First-principles data

KZnSiO2(BO3) (space group P212121) by HSE06 -> computed least direct gap 5.53 eV
KN8NaSr2Ta2Ti2 (space group P4/nmm) by HSE06 -> computed band gap 1.31 eV
O12Pb2Sc4Ti (space group P-1) by r2SCAN -> energy of formation -2.82 eV per atom
Ag2BaSe4Si (space group I222) by an optimally tuned hybrid with spin-orbit coupling -> computed band gap 1.71 eV [experiment: Ag2BaSe4Si (tetragonal, I-42m): band gap 1.83 eV]